Hf1 O4 Sn1(001) slab (P2/c), 10.6 Å thin film by HSE06@PBE => calculated band gap 3.87 eV
C2 Hf1 Si1(11-20) slab (R3m), 4.9 Å thin film by PBE (remark: doubtful: the gap is so narrow that the bands may be crossed or inverted) => calculated band gap 0.05 eV